First-principles data

Crystal & Space group & System & Theory & Result \\
\hline
orthorhombic IrGe & Pnma & at 3 GPa & PBEsol & R at 589 nm 43.67 %; RI at 589 nm 3.533; optical extinction coefficient at a wavelength of 589 nm 2.130; RI at 193 nm 2.386; optical extinction coefficient at a wavelength of 193 nm 2.571 \\
cubic Lu$_{3}$ScSb$_{4}$ & Pm$\bar{3}$m & -1.5% uniaxial strain along [111] & PBEsol & R at 589 nm 44.58 %; RI at 589 nm 3.586; RI at 193 nm 1.536; optical extinction coefficient at a wavelength of 193 nm 2.109 \\